Simulation summary

A-type La2O3, Ti on the La site (Ti_La), charge +2, spin 1/2, about Cs symmetry, nucleus: La with 7 O at 2.33 to 2.76 Å, 2.76 Å from the atom with the most spin, mean of 2 alike by HSE06 (remark: the isotropic part lacks core polarization) → isotropic ¹³⁹La hyperfine coupling a -12.4 MHz, axial ¹³⁹La hyperfine coupling b (A∥ = a + 2b) -1.16 MHz
monoclinic ZrO2 (P21/c), La on Zr's site next to La on Zr's site, charge -1, spin 1/2, about C1 symmetry, nucleus: La with 7 O at 2.25 to 2.44 Å, part of the defect, 4.38 Å from the atom with the most spin by HSE06 (remark: this charge is never the stable one; the isotropic part lacks core polarization) → isotropic ¹³⁹La hyperfine coupling a 9.18 MHz, axial ¹³⁹La hyperfine coupling b (A∥ = a + 2b) 3.07 MHz